First-principles data

Cs2LiSbCl6 in Fm-3m by r2SCANh -> computed smallest direct gap 4.209 eV
ScBiO3 in Cc by MS0 -> computed smallest direct gap 2.968 eV
La2Y2O4I3Br in I4mm by GW (G₀W₀@HSE06) -> computed smallest direct gap 5.674 eV
SbI3Cl8 in P-1 by LDA -> computed smallest direct gap 0.624 eV
high-temperature La2WO6, biaxially strained by -2.25% in the (001) plane, cell otherwise fixed by rev-vdW-DF2 -> computed smallest direct gap 2.884 eV
C7H7NO3Te in P-1 by B3PW91 -> computed smallest direct gap 3.045 eV
Cd4SeTeS2 in Amm2 by HSE06@PBE -> computed smallest direct gap 1.060 eV
In4Ga2Se5S in P3m1, at p = 8 GPa by HSE06+D3 -> computed smallest direct gap 1.576 eV, hole mass (harmonic mean over directions) 0.306 m_e
kawazulite (Bi2Te2Se), under uniaxial strain of +1.5% in the [1-100] direction by DD-r2SCANH -> computed smallest direct gap 0.567 eV; vs measured: Bi2Te2Se (R-3m): band gap 0.3 eV (n-type)
B8 BaO, ε_biax = -2.4% in the (11-20) plane by GW (G₀W₀@PBEsol) -> computed smallest direct gap 3.694 eV, median energy of the optical transitions 9.152 eV; vs measured: unstrained BaO (NaCl type, Fm-3m): smallest direct gap 3.98 eV (single crystal, 2 K, direct gap at X point)
C2N2S3 in Pnma by HSE06+D3(BJ) -> computed smallest direct gap 3.818 eV
In2Sn2O5 in P-3m1 by r2SCANh -> computed smallest direct gap 1.057 eV